DFT results

| crystal | symmetry | system | method | remark | surface energy γ [J/m²] |
|---|---|---|---|---|---|
| K2SnBr4 | C2/m | (110) surface, 8.1 Å film | DFT-PBEsol | - | 0.12 |
| Ge2V(100) surface | I4/mmm, no. 139 | d_slab = 8.1 Å | PET-OMat-S (machine-learned potential) | - | 1.52 |
| Al2O7Rb2Sb2(10-11) surface | P-3m1, no. 164 | d_slab = 12.7 Å | SevenNet-l3i5 (machine-learned potential) | - | 0.71 |
| PbPo2Sn(11-20) surface | R-3m, no. 166 | d_slab = 9.2 Å | optB88-vdW | doubtful: it includes the strain energy of another functional's geometry | 0.36 |